formula & system & method & remark & result \\
\hline
gas-phase ligand-exchange reaction Al(CH$_{3}$)$_{2}$Cl + SiH$_{2}$Cl$_{2}$ → Al(CH$_{3}$)Cl$_{2}$ + SiH$_{2}$ClCH$_{3}$ & - & PW6B95-D3(BJ)//ωB97X-D3(BJ) & not checked against measurements & ΔH‡ (298 K, singlet path, vs. separated reactants) 61.8 kJ mol⁻¹ \\
gas-phase reaction CH2C(OH)CHCO → CH2CCCO + H2O & - & RPBE//PBE0-D3(BJ) & the same calculation in ωB97M-V missed its lab check on main-group barriers & ΔH‡ at 298 K for one step 228.0 kJ mol⁻¹ \\
gas-phase reaction GaH2(NEt2) → GaH3 + EtN=CHMe & - & ωB97M-V//PBE0-D3(BJ) & not checked against measurements & enthalpy of activation, ΔH‡, at T = 298 K for one step 138.1 kJ mol⁻¹; Gibbs activation energy of the one-step reaction at 298 K and 1 bar 141 kJ mol⁻¹; Gibbs activation energy of the one-step reaction at 500 K and 1 bar 141 kJ mol⁻¹; Gibbs activation energy of the one-step reaction at 700 K and 1 bar 141 kJ mol⁻¹ \\
the gas-phase reaction SiI3OH → SiI2O + HI & - & CCSD(T)//PBE0-D3(BJ) & the same calculation in ωB97M-V missed its lab check on main-group barriers; the saddle lies below the separated products & ΔH‡ at 298 K for one step 224.0 kJ mol⁻¹ \\
gas-phase reaction SbH2(NiPr2) → SbH + HNiPr2 & - & CCSD(T)//PBE0-D3(BJ) & not checked against measurements; the products need a change of spin & enthalpy of activation, ΔH‡, at T = 298 K for one step 155.1 kJ mol⁻¹ \\
gas-phase abstraction Pt(acac)2 + H → Pt(CH3C(O)CHC(CH2)O)(acac) + H2 & acac: acetylacetonate & ωB97M-V//ωB97X-D3(BJ) & this method missed its lab check on activation energies & ΔH‡(298 K) relative to separated reactants on the doublet surface 29.9 kJ mol⁻¹ \\
gas-phase reaction AlH2(N(CH3)2) → AlH3 + CH3NCH2 & - & CCSD(T)//PBE0-D3(BJ) & the same calculation in ωB97M-V missed its lab check on main-group barriers; the saddle lies below the separated products & ΔH‡ at 298 K for one step 163.3 kJ mol⁻¹ \\
gas-phase reaction BF3 + NH3 → BF2(NH2) + HF & - & CCSD(T)//PBE0-D3(BJ) & not checked against measurements; the barrier from the reactants' complex may be much higher & single-step enthalpy of the transition state relative to separated reactants at 298 K 68.6 kJ mol⁻¹ \\
gas-phase reaction Ru(dmpd)2 + Si(NH2)4 → Ru(NHSi(NH2)3)(dmpd) + Hdmpd & second reactant: a molecular model of an amino group; surface modeled: silicon nitride; Hdmpd: 2,4-dimethyl-1,3-pentadiene, dmpd: 2,4-dimethylpentadienyl & ωB97M-V//ωB97X-D3(BJ) & not checked against measurements; the saddle lies below the separated products & ΔH‡ (298 K, singlet path, vs. separated reactants) 89.1 kJ mol⁻¹ \\
vapor-phase conversion of RhCl(CO) into RhH(CH$_{3}$O)Cl(CO) via CH$_{3}$OH oxidative addition & - & PW6B95-D3(BJ)//ωB97X-D3(BJ) & the same calculation in ωB97M-V missed its lab check on activation energies & ΔH‡ (298 K, singlet path, vs. separated reactants) 38.0 kJ mol⁻¹ \\
gas-phase reaction SiMe2(NMe2)2 + HF → SiMeF(NMe2)2 + CH4 & - & PBE0-D3(BJ) & not checked against measurements; the barrier from the reactants' complex may be much higher & single-step enthalpy of the transition state relative to separated reactants at 298 K 128.5 kJ mol⁻¹; Eyring activation entropy of one step at 298 K and 1 bar, with separated reactants as reference -157 J/(mol K) \\
the gas-phase protolysis Rh(acac)3 + HI → Rh(acac)2I + Hacac & Hacac: acetylacetone (enol), acac: acetylacetonate & PBE0-D3(BJ)//ωB97X-D3(BJ) & the same calculation in ωB97M-V missed its lab check on activation energies & ΔH‡ (298 K, singlet path, vs. separated reactants) 67.6 kJ mol⁻¹ \\
gas-phase reaction Al(CH3CH(CH3)O)(CH3)2 + cyclo[OSiH2OSiH2] → Al(OSiH2OSiH2CH3)(CH3CH(CH3)O)(CH3) & second reactant: a molecular model of a siloxane ring of two Si; surface modeled: silica & r²SCAN-D4//ωB97X-D3(BJ) & not checked against measurements & ΔH‡ (298 K, singlet path, vs. separated reactants) -58.8 kJ mol⁻¹ \\
the gas-phase addition MoO2Br2 + Si2H6 → MoO(SiH3O)(SiH3)Br2 & - & PW6B95-D3(BJ)//ωB97X-D3(BJ) & not checked against measurements & ΔH‡ (298 K, singlet path, vs. separated reactants) 118.2 kJ mol⁻¹ \\
gas-phase reaction SiMe2(NMe2)2 + H2O → SiMe2(NMe2)(OH) + HNMe2 & - & ωB97M(2)//PBE0-D3(BJ) & not checked against measurements; the barrier from the reactants' complex may be much higher & single-step enthalpy of the transition state relative to separated reactants at 298 K 84.4 kJ mol⁻¹ \\
the gas-phase reaction GeMe3(O2CH) → GeHMe3 + CO2 & - & ωB97M-V//PBE0-D3(BJ) & not checked against measurements & enthalpy of activation, ΔH‡, at T = 298 K for one step 201.9 kJ mol⁻¹; Gibbs activation energy of the one-step reaction at 298 K and 1 bar 203 kJ mol⁻¹; Gibbs activation energy of the one-step reaction at 500 K and 1 bar 204 kJ mol⁻¹; Gibbs activation energy of the one-step reaction at 700 K and 1 bar 205 kJ mol⁻¹ \\